Computed values

| Formula | Symmetry | System | Method | Density of states within about 0.4 eV of the Fermi level [states/eV per atom] |
|---|---|---|---|---|
| tetragonal Y2AgGa9 | P4/mmm | neutral H interstitial defect, 24 atoms per supercell | HSE06 | 0.266 |